HSE06 on r²SCAN+rVV10 geometries run on (111) BaTiO3/BaSnO3 perovskite SL, repeating sequence of 2 then 2 cation planes, unstressed cell (remark: not checked against measurements) finished: energy relative to 0.5 perovskite BaTiO3 + 0.5 perovskite BaSnO3 = 26.8 meV per formula unit